α-praseodymium metaborate (at 600 K) was studied in r2SCAN meta-GGA, where its median speed (heat carriers along the worst direction) equals 2.6 km/s and its median lifetime (heat carriers along the worst direction) equals 2.8 ps.